Calculated properties

monoclinic LiAgF₄ (C2/c), (211) surface plane by DFT-r2SCAN → specific surface energy 0.3 J/m²